{"formula": "sapphire (aluminum(III) oxide)", "case": "Ga–N complex (GaAl–NO), charge +2, spin 1/2, about C1 symmetry, nucleus: N with 1 O at 1.44 Å and 3 Al at 1.96 to 2.10 Å, part of the defect and with the most spin", "xc": "r²SCAN on HSE06 geometries", "¹⁴N NQCC [MHz]": -7.58, "net unpaired spin inside the atomic Voronoi polyhedron [electrons]": 0.706}
{"formula": "reaction Ru(cymene)(chd)* → Ru(chd)* + cymene* on Ru(10-15)", "case": "chd: 1,3-cyclohexadiene, cymene: p-cymene", "xc": "harmonic transition-state theory on rev-vdW-DF2", "remark": "this method missed its lab check on barriers; an adsorbate's ring lies on the surface, and has nearly left its metal; the barrier may be too low, as DFT didn't follow the whole path", "log₁₀ of the forward rate constant kf (s⁻¹) at 200 °C": 6.1, "log₁₀ of the forward rate constant kf (s⁻¹) at 300 °C": 7.2, "log₁₀ of the forward rate constant kf (s⁻¹) at 400 °C": 8.1}
{"formula": "bare (110)-oriented GaSb surface", "case": "recoil ejection of Sb from the surface, Sb recoil perpendicular to and away from the surface, outermost site, 3 Sb–Ga surface bonds, cell area 1.58 nm², 0 K", "xc": "r2SCAN", "remark": "not checked against measurements", "unrelaxed removal energy of neutral Sb (all atoms fixed) [eV]": 5.14}
{"formula": "clean β-Si3N4(10-10) surface", "case": "Cl atom (in Cl2Si; bonded to Si; one of 2 alike) of reacted SiCl4 (split into Cl2Si (on N) and 2 × Cl (on Si)), adsorption density 0.76 nm⁻²", "xc": "HSE06 ΔSCF on r²SCAN+rVV10 geometries", "remark": "not checked against measurements; other products may be lower", "Cl 2p3/2 BE shift (reference: Cl attached to Si in SiCl4 vapor) [eV]": -1.01}
{"formula": "Si(111) slab with H atoms on the remaining surface sites", "case": "gain peak (mostly the scissor of BH2 bonded to Si) in the infrared difference spectrum (after less before, reacting groups only, field normal to the surface, 20 cm-1 line width) of the step BH3(g) → BH2* + H* (at two neighbouring top atoms (bare Si and bare Si)), slab model with a cell area of 1.2 nm²", "xc": "r²SCAN+rVV10", "remark": "not checked against measurements; the product may have lower forms", "gain in integrated IR intensity per cell, taken as that of one line of matching height [km/mol]": 9.6}
{"formula": "fluorinated m-HfO2(-111) slab with F coverage of 18.3 nm⁻²", "case": "recoil ejection of HfF from the surface, kick 25° from the outward normal at a random open azimuth to the group HfF as a whole, which has 3 Hf-O and 4 Hf-F bonds to the surface and whose Hf lies 1.78 Å below the highest atom, 1.31 nm² cell at 0 K, one trajectory after a recoil of 13.0 eV, the departing fragment being the kicked atoms with any ligands that hung on them, less any that have broken away", "xc": "r²SCAN molecular dynamics", "remark": "may be off, as the trajectory didn't conserve energy well", "drag-back force on the escaping fragment at 183.6 fs [eV/Å]": 0.61, "drag-back force on the escaping fragment at 226.28 fs [eV/Å]": 2.24, "drag-back force on the escaping fragment at 308.32 fs [eV/Å]": -0.03, "drag-back force on the escaping fragment at 386.67 fs [eV/Å]": 3.74}
{"formula": "In-Ga-Zn oxide (amorphous, 3:1:2 metal atomic ratio)", "case": "O atom (bonded to 2 In and 2 Zn; 3.10 Å from the defect) at two interstitial H from a split H2 (charge 0; as one H on metal and a hydroxyl; the metals nearest to either H are Zn at 1.6 Å, Zn at 1.9 Å, Ga at 2.3 Å, Zn at 2.5 Å and In at 2.7 Å)", "xc": "LAK on r²SCAN geometries", "remark": "such values missed their lab check; a learned potential made the glass; includes a lasting rearrangement of the glass", "C_Q(¹⁷O) [MHz]": -1.94}
{"formula": "Si3N4 on Si(111)", "case": "N atom (bonded to 3 Si at 1.76 to 1.77 Å; 3.4 Å from the defect's centre; 0.7 Å into the amorphous Si3N4 from the interface) at an N vacancy (charge 0; spin moment 1 μB; 1.2 Å into the amorphous Si3N4 from the interface) in a stack", "xc": "HSE06", "remark": "one small model of the interface", "q_N (IAO, ground state) [e]": -1.07}